crystal & space group & method & energy of mixing from GaAlAs2 and GaAlP2 in the Pmc21 structure [meV/atom] \\
\hline
Ga$_2$Al$_2$As$_3$P & Pm & DFT-PBEsol & 5.539 \\